Computed values

[r2SCAN+rVV10] zinc blende GaN co-doped with 12.5% Ca and 12.5% Ti on the cation sites, stress-free, one quasi-random Ga36Ca6Ti6N48 cell: volume per cation site = 24.20 Å³
[r2SCAN+rVV10] polar orthorhombic (Pca21) HfO2 with Ca on 3.12% of the cation sites and compensating vacancies on 1.56% of the O sites, clamped to the polar phase's (001) plane at +3% biaxial strain, in its own lowest orientation, one quasi-random Hf31CaO63 cell: volume per cation site = 34.42 Å³, mean in-plane stress (positive if tensile) = 8.6 GPa
[r2SCAN+rVV10] tetragonal (P42/nmc) Hf0.5Zr0.5O2 with Y on 3.12% of the cation sites, Sc on 3.12% of the cation sites and compensating vacancies on 1.56% of the O sites, stress-free, one quasi-random Hf15Zr15YScO63 cell: volume per cation site = 33.27 Å³
[r2SCAN+rVV10] Ga- and F-doped o-ZrO2 (Pca2₁), Ga on 3.12% of cation sites and F on 1.56% of anion sites, stress-free, one quasi-random Zr31GaO63F cell, uniform polarization reversal with the polar and spacer layers swapping roles (remark: the band's highest image may be no saddle; another path to the same state is lower): volume per cation site (at the transition state) = 36.32 Å³, calculated band gap (at the transition state) = 4.9 eV
[r2SCAN+rVV10] wurtzite GaN containing 4.17 at.% indium relative to total cations, stress-free, one quasi-random Ga46In2N48 cell: volume per cation site = 22.92 Å³, c/a ratio = 1.628, mean internal parameter u = 0.3768
[r2SCAN+rVV10] lanthanum- and tantalum-codoped HfO2, space group Pbcn (No. 60), cation-site fractions 12.5% La and 12.5% Ta, stress-free, one quasi-random Hf24La4Ta4O64 cell: volume per cation site = 36.36 Å³
[r2SCAN+rVV10] tetragonal (P42/nmc) HfO2 with Mn on 9.38% of the cation sites and compensating vacancies on 4.69% of the O sites, stress-free, one quasi-random Hf29Mn3O61 cell (remark: the tetragonal cell is distorted, and is tetragonal only on average): volume per cation site = 32.68 Å³, net spin moment of the cell (from a start with parallel spins) = 15 μB
[r2SCAN+rVV10] ZrO2:Gd (Pca2₁, 6.25% cation-site substitution, 1.56% of O sites vacant for charge balance), (001) film at -2% biaxial strain, one quasi-random Zr30Gd2O63 cell, uniform polarization reversal through the tetragonal structure (remark: 4f levels left out): volume per cation site (at the transition state) = 33.48 Å³, calculated band gap (at the transition state) = 4.2 eV